Calculated properties

[DFT-r2SCAN] ordered Cs0.5Na0.5ZnP (space group #164): slope of Eg versus pressure = -4.0 meV/GPa, calculated ∂Eg/∂(ln V) = 0.15 eV, calculated logarithmic volume derivative of the minimum direct bandgap = -3.78 eV, K = 37.1 GPa
[DFT-r2SCAN] RbY2CuS4 (rubidium yttrium copper sulfide) (space group #63): slope of Eg versus pressure = -36.7 meV/GPa, calculated ∂Eg/∂(ln V) = 2.13 eV, calculated logarithmic volume derivative of the minimum direct bandgap = 1.69 eV, K = 58.1 GPa
[DFT-r2SCAN] ordered Cs0.5Rb1.5CdPb (space group #6): slope of Eg versus pressure = 24.4 meV/GPa, calculated ∂Eg/∂(ln V) = -0.29 eV, calculated logarithmic volume derivative of the minimum direct bandgap = 0.25 eV, K = 11.9 GPa
[r²SCAN+rVV10] selenium (Se) (space group #20): slope of Eg versus pressure = -296 meV/GPa, calculated ∂Eg/∂(ln V) = 3.94 eV, calculated logarithmic volume derivative of the minimum direct bandgap = 0.58 eV, K = 13.3 GPa; vs expt.: Se (P3121): pressure slope of the gap -200 meV/GPa; Se (phase not stated): bulk modulus 9.1 GPa (measurement temperature between 1 and 300 K)
[DFT-r2SCAN] Ba3MgSn2 (space group Ibam): slope of Eg versus pressure = -75.1 meV/GPa, calculated ∂Eg/∂(ln V) = 1.61 eV, calculated logarithmic volume derivative of the minimum direct bandgap = 1.61 eV, K = 21.4 GPa
[r²SCAN+U] BaSr2Mn2Si4O14 (space group #5): slope of Eg versus pressure = 18.0 meV/GPa, calculated ∂Eg/∂(ln V) = -1.91 eV, calculated logarithmic volume derivative of the minimum direct bandgap = -1.40 eV, logarithmic volume derivative of the magnetic moment = 0.11, K = 106 GPa
[r²SCAN+rVV10] C7H3AgN2O6 (space group #14): slope of Eg versus pressure = -113 meV/GPa, calculated ∂Eg/∂(ln V) = 2.26 eV, calculated logarithmic volume derivative of the minimum direct bandgap = 2.19 eV, K = 20.1 GPa
[DFT-r2SCAN] RbZn2(HPO4)(PO4) (space group #2): slope of Eg versus pressure = 56.2 meV/GPa, calculated ∂Eg/∂(ln V) = -2.36 eV, calculated logarithmic volume derivative of the minimum direct bandgap = -2.40 eV, K = 42.0 GPa